DFT results

RPBE on rescaled r2SCAN geometries run on added oxygen atom in amorphous W2C, not ZPE-corrected, lowest-energy site of one cell, surrounding W atoms at 2.08, 2.14, 2.14 and 2.15 Å (remark: not checked against measurements; a learned potential made the glass) finished: dissolution energy per atom from gaseous triplet O2 at the most stable site = -1.89 eV